DFT results

r2SCAN predicts that the neutral Sc vacancy (next to 1 S and 5 Se) in monoclinic ordered Sc2S0.5Se2.5 (C2/m) (30-atom cell) has an average outward displacement of the defect's nearest neighbors of -0.354 Å and a maximum host-atom displacement of 0.798 Å.
r2SCAN predicts that monoclinic Ti8C2N(001) surface (C2/m) (13.4 Å film) has an avg. NN distance rNN of 2.066 Å, a slab thickness between the outermost nuclei of 11.61 Å and a minimum distance between any two atoms of 2.027 Å.